DFT results

Task: estimate the DD-PBE0 on HSE06 geometries result for the (Mn(Ga) + N(i)) complex in GaN (gallium nitride) (charge 0, spin 5/2, about C1 symmetry, nucleus: Mn with 5 N at 1.89 to 2.07 Å, part of the defect and with the most spin) (remark: a state with opposed spins is lower; not HSE06's ground state).
Answer: net spin on the atom (in its Voronoi cell) 3.828 electrons

Task: estimate the PBEsol on HSE06 geometries result for B on C's site next to Mg on Si's site in 4H-SiC (P63mc) (4H polytype, charge 0, spin 1/2, on the hexagonal site of Si and the quasi-cubic site of C, about C1 symmetry, nucleus: Si with 4 C at 1.86 to 1.89 Å, 1.86 Å from the atom with the most spin, the higher in isotropic coupling's size of 2 such) (remark: this charge is never the stable one).
Answer: net spin on the atom (in its Voronoi cell) 0.007 electrons